Simulation summary

crystal & symmetry & system & theory & remark & formation energy E_f [eV] \\
\hline
rhombohedral V3N2 & R-3c & v_N^{0} defect, 40-atom cell, V-rich & DFT-PBEsol & - & -0.25 \\
trigonal HfTa3V8 & P3m1 & Ta_V^{0} defect (site 3 of 4), 36-atom cell, from the pure elements & DFT-HSE06 & doubtful: it includes the strain energy of another functional's geometry & 0.27 \\
trigonal Sr3NiAl3Ge2 & P31m & V_Al^{0} defect, 27-atom cell, from the pure elements & rev-vdW-DF2 & - & 1.23 \\
tetragonal Co8Ni & I4/mmm & Ni_Co^{0} defect (next to 11 Co and 1 Ni), 27-atom cell, Co-rich & DFT-r2SCAN & - & 0.30 \\
monoclinic Ti10VSb5 & C2 & v_Ti^{0} defect (15-fold site), 32-atom cell, from the pure elements & DFT-r2SCAN & - & 1.93 \\
Zr5Si4 & P63/mcm & neutral Zr vacancy (7-fold site), 36-atom cell, Si-rich & BEEF-vdW & doubtful: it includes the strain energy of another functional's geometry & 2.42 \\
tetragonal CaCu6As2 & P4/mmm & As_i^{0} defect, 36-atom cell, from the pure elements & r2SCAN+D4 & doubtful: it includes the strain energy of another functional's geometry & 1.04 \\
monoclinic titanium trichloride & C2/c & V_Cl^{0} defect (site 1 of 3), 32-atom cell, Ti-rich & rVV10 & - & 0.85 \\
tetragonal AgHg2InS4 & I-42m & O_i^{0} defect, 32-atom cell, from the pure elements & MACE-MPA-0 (machine-learned potential) & doubtful & -0.67 \\
rhombohedral Zr2ZnGa3 & R-3m & V_Zr^{0} defect, 24-atom cell, from the pure elements & DFT-PBEsol & - & 2.43 \\
tetragonal BaIrRhP2 & I-4m2 & V_Ir^{0} defect, 25-atom cell, from the pure elements & DFT-r2SCAN & - & 1.62 \\
La4RhO7 & C2/m & neutral H interstitial, 36-atom cell, from the pure elements & optPBE-vdW & doubtful: it includes the strain energy of another functional's geometry & -0.32 \\
rhombohedral SrLaPSe & R3m & Sr_i^{0} defect, 28-atom cell, from the pure elements & vdW-DF-cx & doubtful: it includes the strain energy of another functional's geometry & 2.85 \\
monoclinic Ti4Nb4Si5Ge3 & Pm & V_Nb^{0} defect (next to 2 Ge, 2 Nb, 6 Si and 2 Ti), 32-atom cell, from the pure elements & DFT-HSE06 & doubtful: it includes the strain energy of another functional's geometry & 2.43 \\
LaY4Se5 & R-3m & neutral Se vacancy (site 3 of 3), 30-atom cell, from the pure elements & DFT-r2SCAN & - & 4.60 \\
Ca2MgGa3Al4 & P-4m2 & neutral Mg-on-Ca antisite, 30-atom cell, from the pure elements & MS0 & doubtful: it includes the strain energy of another functional's geometry & 1.73 \\
tetragonal CaPt4Ge2 & P42/mnm & H_i^{0} defect, 28-atom cell, from the pure elements & GAM & doubtful: it includes the strain energy of another functional's geometry & 0.75 \\
monoclinic Li4Ca3Si2N6 & C2/m & V_Li^{0} defect, 30-atom cell, from the pure elements & GAM & doubtful: it includes the strain energy of another functional's geometry & 1.53 \\
rhombohedral BaCuZn2 & R-3m & Zn_i^{0} defect, 32-atom cell, from the pure elements & DFT-PBEsol & - & 0.23 \\
Co3Cu3Al8 & P-1 & neutral Co vacancy (13-fold site), 28-atom cell, from the pure elements & SOGGA11 & doubtful: it includes the strain energy of another functional's geometry & 0.82 \\
monoclinic SnSi3Ge4 & Pm & V_Sn^{0} defect (site 2 of 2), 32-atom cell, from the pure elements & TPSS & doubtful: it includes the strain energy of another functional's geometry & 1.33 \\
tetragonal Rb2CaCl2I2 & I4/mmm & V_Cl^{0} defect, 35-atom cell, from the pure elements & DFT (LDA) & doubtful: it includes the strain energy of another functional's geometry & 4.91 \\
tetragonal Al4AsSb3 & I-42m & As_i^{0} defect, 32-atom cell, from the pure elements & PET-MAD-S 1.6+D3(BJ) (machine-learned potential) & - & 2.56 \\
tetragonal Hf2FeIr2CoGa2 & P-4m2 & V_Co^{0} defect, 32-atom cell, from the pure elements & MACE-MPA-0 (machine-learned potential) & - & 0.04 \\
Nb2Mo3S7Se3 & - & V_S^{0} defect (site 6 of 7) in a sheet, 30-atom cell, from the pure elements & MS-PBEl & doubtful: it includes the strain energy of another functional's geometry & 2.78 \\
monoclinic HfZrTi2Si8 & Pm & V_Ti^{0} defect (site 2 of 2), 24-atom cell, from the pure elements & SevenNet-0 (machine-learned potential) & - & 2.95 \\
hexagonal AgCuO2 & P63/mmc & V_O^{0} defect, 32-atom cell, from the pure elements & DFT-PBEsol & doubtful & 1.16 \\
triclinic InGa7Te2Se6 & P1 & Se_Te^{0} defect (next to 1 Ga and 2 In), 32-atom cell, from the pure elements & rVV10 & - & -0.62 \\
Cu2ZnGeS2Se2 & Fmm2 & neutral Ge vacancy, 32-atom cell, from the pure elements & SevenNet-l3i5 (machine-learned potential) & - & 2.62 \\
tetragonal FeIr4Al3 & P4/mmm & Fe_Al^{0} defect (site 3 of 3), 32-atom cell, from the pure elements & DFT-PBEsol & - & 2.01 \\
monoclinic In4GaAs4Sb & Cm & V_As^{0} defect (site 2 of 4), 30-atom cell, from the pure elements & vdW-DF2 & doubtful: it includes the strain energy of another functional's geometry & 1.14 \\
orthorhombic Zn7Se6Te & Imm2 & Cu_i^{0} defect, 28-atom cell, from the pure elements & PET-OMat-S+D3(BJ) (machine-learned potential) & - & 1.91 \\